## amorphous InGaZnO4 (a-InGaZnO4), O atom (neighbours Ga at 1.83 Å (which has 4 O), Zn at 1.93 Å (3 O), Zn at 2.01 Å (4 O); 3.04 Å from the defect) at interstitial H (charge -1; as H on metal; nearest metals Zn at 1.7 Å, Zn at 1.7 Å, Ga at 2.8 Å, Zn at 3.4 Å and Ga at 3.5 Å)
HSE06 ΔSCF on r2SCAN geometries results
remark: not checked against measurements; a learned potential made the glass; usually not the lowest form at this charge; includes a lasting rearrangement of the glass; without the cell's charged background, about 0.2 eV higher per unit of positive charge
core-level O 1s binding-energy shift (relative to its element's mean in the defect-free film): -0.36 eV

## alpha-quartz SiO2, Zn-for-Si substitution (Zn_Si)
DFT-r2SCAN results
remark: the spin is unsure; this charge state isn't settled
local moment on the Zn atom (charge 0, in its PAW sphere): 0.20 μB